{"compound": "tetragonal Be1 Ru1 Ti2(103)", "space_group": "P4/mmm", "method": "DFT (r2SCAN)", "E_surf [J/m2]": 2.60}
{"compound": "orthorhombic Cs2 F10 K2 Mg3", "space_group": "Cmce", "method": "r2SCAN+rVV10", "volume per atom [Å³ per atom]": 16.0}